Formula; Symmetry; Theory; Average distance between Ca and its 12 nearest neighbours [Å]
MgCa2TeO6; C2/m, #12; r2SCAN; 2.765